Computed values

MgCdSe2 (space group C2/m), on the lattice of MgPbSe2 by HSE06 => calculated electronic band gap 0.9 eV
MgRu₂CoC (space group P4/mmm) by rev-vdW-DF2 => electronic DOS in a window of about ±0.2 eV centered on the Fermi energy 0.974 states/eV per atom